Computed values

alpha-PbO2 (Pbcn), Ni substituting for Pb, 1 in 8 | DFT-LDA (remark: doubtful: it includes the strain energy of another functional's geometry) | substitution energy: 1.97 eV
hexagonal gallium monotelluride, substitutional Mg on the Te site (Mg<sub>Te</sub>), 1 in 16 | r²SCAN (remark: doubtful: it includes the strain energy of another functional's geometry) | substitution energy: 2.60 eV
Sn<sub>4</sub>Cu<sub>3</sub>AgNi<sub>8</sub> (P4/mmm, No. 123), substitutional Sb on the Sn site (Sb<sub>Sn</sub>) (next to 4 Ag, 2 Cu and 8 Ni), 1 in 8 | optB86b-vdW (remark: doubtful: it includes the strain energy of another functional's geometry) | substitution energy: 0.31 eV
In<sub>2</sub>Sc<sub>3</sub>YN<sub>6</sub> (Pm, No. 6), substitutional Sn on the In site (Sn<sub>In</sub>) (site 2 of 2), 1 in 4 | DFT-LDA (remark: doubtful: it includes the strain energy of another functional's geometry) | substitution energy: 0.73 eV
NbTa<sub>2</sub>SiC<sub>4</sub> (P3m1, No. 156), substitutional Ge on the C site (Ge<sub>C</sub>) (next to 1 Nb and 3 Ta), 1 in 16 | r²SCAN | substitution energy: 2.79 eV
Al<sub>2</sub>InBN<sub>4</sub> (P-42m, No. 111), substitutional Ti on the In site (Ti<sub>In</sub>), 1 in 8 | optPBE-vdW (remark: doubtful: it includes the strain energy of another functional's geometry) | substitution energy: -3.21 eV
PbAgNa<sub>2</sub>Cl<sub>6</sub> (R3, No. 146), substitutional S on the Cl site (S<sub>Cl</sub>) (site 2 of 2), 1 in 24 | MS-B86bl (remark: doubtful: it includes the strain energy of another functional's geometry) | substitution energy: 1.99 eV
NiCo2O4 (I41/amd), Al substituting for Ni, 1 in 4 | r²SCAN (remark: doubtful: it includes the strain energy of another functional's geometry) | substitution energy: -1.15 eV
Zn<sub>3</sub>Ti<sub>3</sub>N (Fd-3m, No. 227), substitutional Mo on the Ti site (Mo<sub>Ti</sub>), 1 in 12 | DFT-LDA (remark: doubtful: it includes the strain energy of another functional's geometry) | substitution energy: 0.83 eV
CoCuAl2 (Fm-3m), Ni substituting for Cu, 1 in 8 | HSE | substitution energy: -1.20 eV
VMg<sub>2</sub>I<sub>6</sub> (P-1, No. 2), substitutional Cl on the I site (Cl<sub>I</sub>) (next to 3 Mg), 1 in 24 | BEEF-vdW | substitution energy: -0.95 eV
Sn<sub>3</sub>Ca<sub>9</sub>O<sub>2</sub> (P-3m1, No. 164), substitutional Cd on the Ca site (Cd<sub>Ca</sub>) (14-fold site), 1 in 18 | r2SCAN+D3(BJ) | substitution energy: 2.10 eV
NiIrFeNb (Pmmm, No. 47), substitutional Pd on the Ni site (Pd<sub>Ni</sub>), 1 in 8 | r2SCAN+rVV10 (remark: doubtful: it includes the strain energy of another functional's geometry) | substitution energy: 0.05 eV
Pd<sub>14</sub>FeTa (P4/mmm, No. 123), substitutional Pt on the Pd site (Pt<sub>Pd</sub>) (site 4 of 5), 1 in 28 | r2SCAN+rVV10 (remark: doubtful: it includes the strain energy of another functional's geometry) | substitution energy: -0.25 eV
NbTi<sub>5</sub>C<sub>3</sub>N<sub>3</sub> (P3m1, No. 156), substitutional P on the N site (P<sub>N</sub>) (site 3 of 3), 1 in 12 | r2SCAN+D3(BJ)-ATM | substitution energy: 3.61 eV
Hf<sub>4</sub>In<sub>2</sub>ScN<sub>7</sub> (C2/m, No. 12), substitutional Al on the In site (Al<sub>In</sub>), 1 in 4 | DFT-LDA (remark: doubtful: it includes the strain energy of another functional's geometry) | substitution energy: -2.81 eV
YSc2 (P-3m1), Zr substituting for Y, 1 in 9 | HSE (remark: doubtful: it includes the strain energy of another functional's geometry) | substitution energy: 0.01 eV
Ga6P4AsSb (Pm), S substituting for As, 1 in 4 | r²SCAN (remark: doubtful) | substitution energy: 0.38 eV
NiV2S4 (P-1), Cd substituting for V, 1 in 10 | PET-OMat-S (machine-learned potential) | substitution energy: 3.12 eV
B-ditantalum pentoxide, substitutional Ir on the Ta site (Ir<sub>Ta</sub>), 1 in 8 | SevenNet-0 (machine-learned potential) | substitution energy: 8.27 eV
Cs<sub>4</sub>Cl<sub>3</sub>Br (Pm-3m, No. 221), substitutional Se on the Br site (Se<sub>Br</sub>), 1 in 4 | PBEsol+D3(BJ) (remark: doubtful: it includes the strain energy of another functional's geometry) | substitution energy: 3.49 eV
Nb<sub>3</sub>Ti (P4/mmm, No. 123), substitutional Zr on the Ti site (Zr<sub>Ti</sub>), 1 in 8 | r²SCAN | substitution energy: 0.25 eV
ilmenite-type MgGeO3 (R-3), Ru substituting for Ge, 1 in 8 | r²SCAN | substitution energy: 2.83 eV
HfTe (P4/nmm, No. 129), substitutional Bi on the Hf site (Bi<sub>Hf</sub>), 1 in 16 | PET-OMat-S (machine-learned potential) (remark: doubtful: it includes the strain energy of another functional's geometry) | substitution energy: 2.09 eV
Hf3Cu2Al7 (C2/m), Ag substituting for Cu, 1 in 6 | MACE-MPA-0 (machine-learned potential) | substitution energy: 0.66 eV
V<sub>4</sub>ZrHf (F-43m, No. 216), substitutional W on the Hf site (W<sub>Hf</sub>), 1 in 4 | HSE | substitution energy: -0.58 eV
CuAlTe2 (I-42d), Nb substituting for Cu, 1 in 8 | HSE (remark: doubtful: it includes the strain energy of another functional's geometry) | substitution energy: 3.00 eV
monoclinic tungsten diphosphide, substitutional Sn on the P site (Sn<sub>P</sub>) (8-fold site), 1 in 24 | GGA-PBEsol | substitution energy: 1.75 eV
Cd<sub>4</sub>MgTe<sub>5</sub> (R3m, No. 160), substitutional Se on the Te site (Se<sub>Te</sub>) (site 5 of 5), 1 in 20 | DFT-LDA (remark: doubtful: it includes the strain energy of another functional's geometry) | substitution energy: -0.37 eV
GaIn<sub>5</sub>Se<sub>4</sub>S<sub>2</sub> (P3m1, No. 156), substitutional Cl on the S site (Cl<sub>S</sub>) (site 2 of 2), 1 in 6 | HSE06+D3(BJ) (remark: doubtful: it includes the strain energy of another functional's geometry) | substitution energy: 1.16 eV
BaZrO<sub>3</sub> (barium zirconium oxide) (I4/mcm, No. 140), substitutional Sr on the Ba site (Sr<sub>Ba</sub>), 1 in 8 | r²SCAN | substitution energy: 0.24 eV
ZnAg<sub>2</sub>Sr<sub>5</sub> (Fmmm, No. 69), substitutional K on the Sr site (K<sub>Sr</sub>) (9-fold site), 1 in 20 | HSE | substitution energy: 0.65 eV